Calculated properties

Q: What does HSE06 give for the barium zirconium titanium sulfide Ba2ZrTiS6 (I4/m)?
A: The theoretical lowest direct bandgap is 1.24 eV.

Task: estimate the HSE06 result for the copper tantalum palladium telluride Cu3TaPdTe4 (P-42m).
Answer: theoretical lowest direct bandgap 1.53 eV

Q: What does HSE06 give for GaSnO(BO3) (Pmc21)?
A: The theoretical lowest direct bandgap is 3.83 eV.

Q: What does HSE06 give for intermetallic YScAu2Sn2 (P-4m2)?
A: The theoretical lowest direct bandgap is 0.29 eV.

Task: estimate the HSE06 result for the sodium strontium lead oxide Na2Sr2PbO5 (Cm).
Answer: theoretical lowest direct bandgap 2.73 eV

Q: What does HSE06 give for K2Sc2As2O7 (P-3m1)?
A: The theoretical lowest direct bandgap is 5.49 eV.

Task: estimate the HSE06 result for Ag2TeBr6 (P-31m).
Answer: theoretical lowest direct bandgap 2.70 eV

Q: What does HSE06 give for VO2F (Cc)?
A: The theoretical lowest direct bandgap is 2.98 eV.

Task: estimate the HSE06 result for cubic praseodymium aluminate (remark: 4f levels left out).
Answer: theoretical lowest direct bandgap 4.76 eV

Q: What does HSE06 give for Ca3PCl3 perovskite?
A: The theoretical lowest direct bandgap is 2.75 eV.

Q: What does HSE06 give for the cesium chromium tin bromide Cs2CrSnBr6 (P4/mmm)?
A: The theoretical lowest direct bandgap is 0.47 eV.

Task: estimate the HSE06 result for Ta2NbN5 (Cmcm).
Answer: theoretical lowest direct bandgap 2.04 eV